Simulation summary

PET-OMat-S (machine-learned potential) gives Na3Cd [Fm-3m] a lowest optical phonon at the zone centre (negative if imaginary) of 66.24 cm⁻¹.

EAM (force field) predicts that TiTaCo6 [P4/mmm] (+2% uniaxial strain along [100], other dimensions held) has an energy relative to the unstrained cell of 3.557 meV/atom and a uniaxial stress, positive in tension of 4.462 GPa.

PBEsol gives NbSiC2 [P63mc] an energy of formation of 0.1 eV per atom.

WC predicts that Cs2CuBiF6 [Fm-3m] has a hole mass (harmonic mean over directions) of 1.221 m_e.

revTPSS gives AlCu [R3̄m] (remark: doubtful: it includes the strain energy of another functional's geometry) an energy of formation of -0.1 eV per atom. In experiments on AlCu (η2, C2/m), the formation enthalpy is -39.9 kJ/mol.

PBE predicts that Ba₂Fe₂OS₂F₂ [I4/mmm] (uniaxial [001] strain of -1.2%) has a largest spin moment on one atom of 3.496 μB.

rVV10 predicts that NbWTe₄ [P6̄m2] has an elastic constant C33 of 47.59 GPa, an elastic constant C44 of 14.68 GPa and a Poisson's ratio (Hill average) of 0.251.

PBE predicts that Cd₄P₆ICl [C2] has a volume of 24 Å³ per atom.

Stillinger-Weber (force field) predicts that Hg₄ZnSeTe₄ [I4̄] (remark: without LO-TO splitting) has a top optical phonon of 252 cm⁻¹.

SevenNet-0 (machine-learned potential) gives BaSrIrO₄ [I4mm] ((001) biaxial strain, ε = -3%) a volume of 15 Å³ per atom.

PBE predicts that TaNb2AsO10 [Amm2] has a volume of 16 Å³ per atom.

PBE predicts that MoCrSi₂S₂ [P2/m] (remark: not the ground state) has a net moment of 0.2 μB per atom.